compound & case & method & remark & 0 K bond dissociation energy [eV] \\
\hline
gas-phase bond fission of WO2H yielding W(O)H + O & - & CCSD(T)//ωB97X-D3(BJ) & not checked against measurements; some of this molecule's thresholds have a large triples correction & 7.38 \\
gas-phase bond fission of SbHBr yielding SbH + Br & - & ωB97M-V//ωB97X-D3(BJ) & not checked against measurements & 2.57 \\
the gas-phase dissociation TaCl3(NH2) → TaCl3 + NH2 & - & r2SCAN-D4//ωB97X-D3(BJ) & not checked against measurements; a ground state's spin is unsure & 3.98 \\
gas-phase dissociation HfCl4(thf) → HfCl3(thf) + Cl & thf: tetrahydrofuran & PBE0-D3(BJ)//ωB97X-D3(BJ) & not checked against measurements & 5.11 \\
gas-phase dissociation BiMe2 → BiMe + CH3 & - & r2SCAN-D4//ωB97X-D3(BJ) & not checked against measurements & 1.61 \\
gas-phase bond fission of HfF2 yielding HfF + F & - & B2GP-PLYP-D3(BJ)//ωB97X-D3(BJ) & not checked against measurements; the spin-orbit correction may lower a closed shell slightly too much & 6.75 \\
the gas-phase dissociation InMe(nPr) → InMe + nPr & - & ωB97M-V//ωB97X-D3(BJ) & not checked against measurements & 0.93 \\
gas-phase bond fission of GeHI2 yielding GeI2 + H & - & B2GP-PLYP-D3(BJ)//ωB97X-D3(BJ) & not checked against measurements & 1.42 \\
gas-phase dissociation TeMe(SH) → TeMe + SH & - & ωB97M-V//ωB97X-D3(BJ) & not checked against measurements & 2.17 \\
gas-phase dissociation GeCl2(NMe2)2 → GeCl2(NMe2) + NMe2 & - & B2GP-PLYP-D3(BJ)//ωB97X-D3(BJ) & not checked against measurements & 3.07 \\
gas-phase dissociation c-C4H2F4 → C4H2F3 (SMILES F[C]1C=CC1(F)F) + F & parent molecule: 3,3,4,4-tetrafluorocyclobutene & CCSD(T)//ωB97X-D3(BJ) & not checked against measurements & 4.92 \\
gas-phase dissociation SiMe2Br2 → SiMeBr2 + CH3 & - & ωB97M-V//ωB97X-D3(BJ) & not checked against measurements & 3.97 \\
gas-phase dissociation MgH(vinyl) → Mg(vinyl) + H & - & r2SCAN-D4//ωB97X-D3(BJ) & not checked against measurements & 2.84 \\
gas-phase dissociation SiCl(OMe)2 → Si(OMe)2 + Cl & - & CCSD(T)//ωB97X-D3(BJ) & not checked against measurements & 2.67 \\
the gas-phase dissociation CrO2H2 → Cr(O)H2 + O & - & ωB97M-V//ωB97X-D3(BJ) & not checked against measurements; unsure, as CCSD(T) disagrees; the double hybrid and the other functionals disagree & 4.43 \\
gas-phase dissociation SiPh(OMe) → Si(OMe) + Ph & - & CCSD(T)//ωB97X-D3(BJ) & not checked against measurements & 3.72 \\